Within LAK ΔSCF on r2SCAN geometries, an O atom (of a hydroxyl; neighbours Ga at 1.87 Å (which has 4 O), Ga at 1.91 Å (4 O); H at 0.988 Å; 0.99 Å from the defect) at two interstitial H from a split H2 (charge 0; as one H on metal and a hydroxyl; the metals nearest to either H are Ga at 1.6 Å, Ga at 2.4 Å, Ga at 2.5 Å, Zn at 2.8 Å and Ga at 3.0 Å) in amorphous gallium-zinc oxide (5:1 Ga:Zn) (remark: a learned potential made the glass) is found to have an O 1s chemical shift in binding energy, referenced to the average of all O sites in the defect-free film of 1.88 eV. Al on Si's site next to S on O's site in α-quartz SiO2 (P3221) (charge 0, spin 1/2, about C1 symmetry) was studied in r2SCAN on HSE06 geometries, where its N↑ − N↓ summed over all Al atoms equals -0.01 electrons, its N↑ − N↓ summed over all O atoms equals 0.20 electrons, its N↑ − N↓ summed over all S atoms equals 0.81 electrons and its N↑ − N↓ summed over all Si atoms equals 0.00 electrons. Within r2SCAN with semicore states, an O atom (bonded to 3 Ga at 1.82 to 1.95 Å) in amorphous Ga2O3 (defect-free, quenched sample 6) (remark: such values missed their lab check; a learned potential made the glass) is found to have an oxygen-17 quadrupolar coupling C_Q of 4.65 MHz. Within HISS, interstitial O near the interface of SiO2 on Si(110) (3.2 Å into the amorphous SiO2 from interface 1, bonded to 2 Si at charge 0, bonded to 1 H + 1 Si at charge -2, Fermi level at the VBM of Si, against O2 molecules) (remark: one site in one model; its rebonding leaves an atom further out short of a bond; not checked against measurements) is found to have a defect formation energy E_f for q = -1 of -0.26 eV. A vacancy of S next to interstitial H in 2H-WS2 (P63/mmc) (2H polytype, at the measured lattice, charge -1, C3v symmetry) was studied in HSE06 (remark: the ground state's spin is unsure), where its average distance between the defect H atom and 3 neighboring W atoms equals 2.034 Å. AlSb (F-43m) with O replacing 3.12% of the Sb atoms (5.4×10²⁰ cm⁻³) (periodic array of neutral dopants, at the undoped r2SCAN+rVV10 lattice, site symmetry 3m, no spin-orbit coupling) was studied in TASK on r2SCAN geometries (remark: not checked against measurements), where its doping-induced shift of the lowest sublevel of the split conduction band edge (majority spin) equals -0.023 eV, its spectral weight of the lowest majority-spin level of the split conduction band minimum equals 76 %, its doping-induced shift of the second-lowest sublevel of the split conduction band edge (majority spin) equals 0.269 eV and its second-lowest split CB-edge level spectral weight, majority spin equals 10 %. A H interstitial next to an As vacancy in AlAs (aluminum arsenide) (charge -2, atom: As with 4 Al at 2.44 to 2.91 Å, 2.2 Å from the defect) was studied in PBEsol ΔSCF on r2SCAN geometries (remark: such values missed their lab check; one k-point can split like atoms by about 0.3 eV), where its EB(As 3d) − EB(As 3d, perfect crystal) equals -0.97 eV. Within HSE06 on r2SCAN+rVV10 geometries, hexagonal 2H-MoS2 (P63/mmc) with Mo sites 4.17% occupied by Ru (7.7×10²⁰ dopants/cm³) (bulk layered crystal, periodic array of neutral dopants, at the undoped r2SCAN+rVV10 lattice, site symmetry mm2, no spin-orbit coupling) (remark: not checked against measurements; another form is close in energy, and other methods may prefer it; one dopant per cell can't show mixed charge states) is found to have a host-band free-carrier density normalised to the dopant density of 0.00. The reaction O2 → O* + O* (dissociative adsorption) on clean Al(111) (1.10 nm² cell) was studied in r2SCAN+rVV10 (remark: this method missed its lab check on barriers; no saddle was found), where its activation energy from the start of the reaction path equals 0.00 eV. Within optB88-vdW on rev-vdW-DF2 geometries, an ordered monolayer of the thiol C4H10S (R-SH → RS* + H*, R = butyl, H* on a surface anion) on pristine (10-10) face of AlN (2.59 molecules per nm², 2 per cell) (remark: this kind of calculation missed its lab check; such changes were mostly too negative) is found to have a work function shift ΔΦ on coating (vacuum-level step, excluding band bending) of -0.83 eV. Al on Si's site next to F on O's site in Si2N2O (Cmc21) (in its lowest form at each charge) was studied in HSE06 (remark: the pair may not be bound; not checked against measurements), where its shift of the defect formation energy on -1.5% hydrostatic volume change, q = -2, Fermi level pinned at the valence band maximum equals 110 meV, its shift of the defect formation energy on +1.5% hydrostatic volume change, q = -2, Fermi level pinned at the valence band maximum equals -89 meV, its change in defect formation energy at -2% biaxial strain in the (001) plane for charge state -2, with the Fermi level at the VBM equals 221 meV, its change in defect formation energy at +2% biaxial strain in the (001) plane for charge state -2, with the Fermi level at the VBM equals -112 meV, its change in defect formation energy at -1% strain under uniaxial stress along [100], charge state -2, Fermi level at the VBM equals 22 meV and its change in defect formation energy at +1% strain under uniaxial stress along [100], charge state -2, Fermi level at the VBM equals -32 meV. AlN:Y (8.33 cat%), layered hexagonal structure with the layers fixed flat (clamped to the wurtzite phase's (0001) plane at -1% biaxial strain, one quasi-random Al44Y4N48 cell) was studied in HSE06 on r2SCAN+rVV10 geometries (remark: this method missed its lab check), where its calculated Eg (counting any defect levels) equals 3.9 eV. Ta on the Zr site next to Al on the Zr site in monoclinic zirconia (charge 0, atom: Ta with 7 O at 1.94 to 2.29 Å, part of the defect) was studied in HSE06 ΔSCF on r2SCAN geometries (remark: such values missed their lab check, which had only other elements; the frozen core may make Ta's shifts 10 to 20% too large), where its Ta 4f core-level binding energy shift relative to substitutional Ta on the Zr site in charge state +1 equals -0.42 eV. substitutional Co on the Ru site at the Σ7(321)[-111] symmetric tilt grain boundary in CsCl-type RuAl (1.0 solute atoms per nm²) was studied in LDA + Landauer transport (remark: the same calculation in r2SCAN missed its lab check on pure metals' clean boundaries; what a magnetic solute adds depends strongly on the functional; the functionals differ on the solute's moment; may not be converged; its magnetic state is unsure), where its spin-up resistance-area product equals 1.91 fΩ m² and its spin-down areal resistance equals 1.91 fΩ m². The reaction GeCl2(g) + Cl* → GeCl3* (insertion in a surface bond) at a surface Sn atom next to Ge on Cl/Ge(001)-(2×1) (2.56 nm² cell) was studied in r2SCAN+rVV10 (remark: not checked against measurements), where its E_ads of the unreacted molecule (negative = bound) equals -0.47 eV and its reaction energy relative to the separated reactants equals -0.82 eV. layer-ordered wurtzite AlN with all dopants in every second basal plane (Mg on 12.5% and Hf on 12.5% of all cation sites) (stress-free, Al36Mg6Hf6N48 cell, lowest unconstrained path found for polarization reversal in 48 formula units) was studied in HSE06 on r2SCAN+rVV10 geometries (remark: not checked against measurements), where its switching barrier Eb equals 72.2 meV per formula unit. Ti on the Mo site next to C on the S site in 2H-molybdenum disulfide (2H polytype, at the measured lattice, charge 0, Cs symmetry, local vibrational mode: the highest of 3) was studied in r²SCAN, where its fraction of the mode's kinetic energy localized on the defect's C atom equals 0.89, its fraction of the mode's kinetic energy on a Mo atom 1.99 Å from the defect's C atom equals 0.06, its fraction of the mode's kinetic energy on a Mo atom 2.00 Å from the defect's C atom equals 0.03 and its angle between the c axis and the displacement of the defect C atom equals 88 degrees. N on the O site next to Ge on the Y site in cubic yttrium oxide (Ia-3) (in its lowest form at each charge) was studied in HSE06 (remark: not checked against measurements), where its relaxation volume (charge state -2, electron reservoir at the VBM) equals 11.4 Å³, its relaxation volume of the defect with charge -2, electron chemical potential at the CBM equals 2.1 Å³, its minimum dE_f/dε over defect orientations for biaxial tensile strain in the (001) plane, q = -2, EF at the VBM equals -116 meV/%, its (dE_f/dε_∥)_max over orientations, (001) biaxial strain, tension positive, q = -2, EF = E_VBM equals -101 meV/%, its strain sensitivity of the defect formation energy under [110] uniaxial tensile stress, signed minimum over orientations (q = -2, Fermi level at VBM) equals -70 meV/% and its upper limit over orientations of the formation energy vs. tensile strain slope, uniaxial stress along [110], charge -2, Fermi energy at the valence band edge equals -16 meV/%. Within HSE06 on r2SCAN geometries, substitutional S on the C site at the 30° Shockley partial dislocation in C (carbon) (Fd-3m) (Burgers vector 1/6⟨112⟩, line along ⟨110⟩, glide plane (111), core structure: glide set, with its core atoms paired along the line, one defect per 10.1 Å of line) (remark: not checked against measurements) is found to have an equilibrium charge state q at the dislocation core for EF = E_VBM + Eg/2 of 0.00 e, a most stable charge state in the bulk with the Fermi level at mid-gap of 1 e, a (+2/+1) transition level above the bulk valence band maximum for the defect at the dislocation core of 0.70 eV, a (+1/0) transition level above the bulk valence band maximum for the defect at the dislocation core of 1.82 eV, a (0/-1) transition level above the bulk valence band maximum for the defect at the dislocation core of 4.60 eV and a charge transition level ε(+2/+1) in the bulk, relative to the VBM of 2.45 eV. Within LDA on r2SCAN+rVV10 geometries, an orthorhombic (Pca2_1) Hf0.5Zr0.5O2(001) ferroelectric capacitor with Mo(110) electrodes at zero bias (8 cation planes thick, ordered alloy, bcc Mo strained to fit the film, abrupt single-domain model, polarization counted from cubic fluorite, with Mg in place of all the outermost cations and 1 O removed for each outermost cation at its top interface, polarized away from the top interface) (remark: the same calculation in HSE06 missed its lab check; the film became distorted at an interface) is found to have an electron SBH at the interface on the tail side of the polarization vector of 2.14 eV, an n-type Schottky barrier with polarisation pointing towards the interface of 1.09 eV, a hole barrier Φh at the interface with negative bound polarization charge of 1.85 eV and a Schottky barrier for holes ΦBp (P toward the contact) of 2.90 eV. Interstitial B at the C core of the vacancy-type Frank partial dislocation in SiC (silicon carbide) (P6_3mc) (4H polytype, Burgers vector 1/4[0001], line along ⟨11-20⟩, fault plane (0001), lowest core structure found, one defect per 12.3 Å of line) was studied in r²SCAN, where its dNN(B), bulk, q = +1 equals 1.74 Å and its Löwdin charge of B in the bulk, charge state +1 equals -0.25 e. vanadium interstitial in amorphous TaC (relaxed from the largest voids, mean over sites) was studied in r²SCAN (remark: this method missed its lab check; a learned potential made the glass; the glass settled further at some sites; single hops understate the barrier to diffusion), where its lowest single-hop migration barrier equals 1.66 eV. Within r²SCAN, a Se vacancy next to N on the Se site in ZnSe (zinc selenide) (charge -1, Cs symmetry, local vibrational mode: the 3rd highest of 4, mainly a stretch of Zn-N) (remark: the structure may be metastable in r2SCAN) is found to have a ν_harm(¹⁵N) − ν_harm(¹⁴N) for isotopic substitution of the defect N of -15.7 cm^-1. Within r2SCAN on HSE06 geometries, a H interstitial next to Y on the Al site in alpha-alumina (R-3c) (charge 0, spin 1/2, about C1 symmetry, nucleus: O with 3 Al at 1.87 to 1.94 Å, 1 H at 2.03 Å and 1 Y at 2.29 Å, 2.03 Å from the atom with the most spin) (remark: this charge is never the stable one; in a test radical the isotropic part was over 25% off the all-electron value) is found to have an isotropic ¹⁷O hyperfine constant A_iso of -50.1 MHz and a uniaxial hyperfine constant b of the oxygen-17 nucleus (A∥ = a + 2b) of -12.3 MHz.